First-principles data

Calculations on CrC2 in P6/mmm (on the lattice of CrB2) with r2SCAN yield a total magnetic moment per atom of 0.86 μ_B/atom.

Calculations on B7N4P3 in #119 with LDA yield a directional harmonic mean hole mass ⟨1/m_h*⟩⁻¹ of 0.350 mₑ.

Calculations on RaSnF6 in #148 (at 6 GPa) with PBEsol yield a low-frequency dielectric constant of 7.6.

Calculations on Hg4Sn3PbS4 in #156 with rev-vdW-DF2 yield an atomic volume of 28.4 Å³ per atom.

With HSE06, we obtain for Cd4ZnSeTe4 in #119 (-2.25% biaxial strain parallel to (001)) an atomic volume of 32.1 Å³ per atom.

With SevenNet-0 (machine-learned potential), we obtain for Mg2CdZnO4 in #115 a lowest optical-branch frequency at the BZ center (negative for an imaginary mode) of 79.00 cm⁻¹.

Calculations on BaSrZn2 in #123 with PBEsol yield an atomic volume of 29.9 Å³ per atom.

Calculations on SnPb3SeTe3 in #160 with LDA yield an atomic volume of 30.4 Å³ per atom.

Calculations on TaPd in #123 with r2SCAN (remark: without LO-TO splitting) yield a maximum zone-center phonon frequency (no LO-TO splitting) of 180 cm⁻¹.

With LAK, we obtain for Ti4BN3 in #221 (in the Zr4BN3 lattice) a DOS near E_F (about ±0.2 eV) of 0.479 states/eV per atom.

Calculations on LiCuGa2Se4 in #82 ([110] axis strained uniaxially by +0.75%) with r2SCAN (remark: without LO-TO splitting) yield a maximum zone-center phonon frequency (no LO-TO splitting) of 362 cm⁻¹.

Calculations on LuLiSTe in #166 with PET-OMat-S (machine-learned potential) yield an elastic stiffness coefficient c44 of 25.28 GPa, a ν_H of 0.336, a longitudinal wave velocity of the polycrystalline aggregate of 3.472 km/s, an isotropic aggregate V_S of 1.726 km/s and a θ_D from the mean sound velocity of 199.5 K.